DFT results

Q: What does r2SCAN give for a Si dangling bond (backed by three Si, a centre of the Pb family) near the interface of SiO2/Si(001) interface (0.9 Å into the Si from interface 1, total charge 0, reaction: Si• + H2 → Si-H + H) (remark: one path at one site in one model; the released atom ends up bonded, not free; the same calculation in HSE06 missed its lab check)?
A: The formation energy of the initial state from the neutral dangling bond and gas-phase H2 is 0.13 eV and the saddle-point energy relative to the neutral dangling bond and H2 at infinite separation is 0.61 eV.

Task: estimate the r²SCAN+rVV10 result for a C dangling bond (backed by three C) near the interface of SiO2 on diamond(111) (0.7 Å into the diamond from interface 1, total charge 0, reaction: C• + H2 → C-H + H) (remark: one path at one site in one model; not checked against measurements).
Answer: formation energy of the initial state from the neutral dangling bond and gas-phase H2 -0.12 eV, saddle-point energy relative to the neutral dangling bond and H2 at infinite separation 0.41 eV, final-state energy relative to the isolated neutral dangling bond and gas-phase H2 -0.05 eV and energy of the separated products relative to the separated reactants 0.15 eV